| Compound | System | Theory | Remark | Result |
|---|---|---|---|---|
| slab model of the monoclinic HfO2 (100) surface (P21/c, free-standing, 6 cation layers) | 2×1 surface cell, no adsorbates | r2SCAN+rVV10 | not checked against measurements | effective coordination number in cation layer 1 (counted from the surface, mean of both faces) 5.3; effective coordination number in cation layer 2 (counted from the surface, mean of both faces) 6.7; effective coordination number in cation layer 3 (counted from the surface, mean of both faces) 6.8 |
| vacuum-separated Hf0.5Zr0.5O2 (110) slab containing 8 cation planes and constructed from the non-centrosymmetric orthorhombic structure (space group Pca2_1) | c as the polar axis, Hf and Zr alternating plane by plane, each face of the 37 Å² slab cell carrying 3 × (NH instead of O) | r2SCAN+rVV10 | not checked against measurements | effective coordination number in cation layer 1 (counted from the surface, mean of both faces) 5.3; effective coordination number in cation layer 2 (counted from the surface, mean of both faces) 6.0; effective coordination number in cation layer 3 (counted from the surface, mean of both faces) 6.8; effective coordination number in cation layer 4 (counted from the surface, mean of both faces) 6.6 |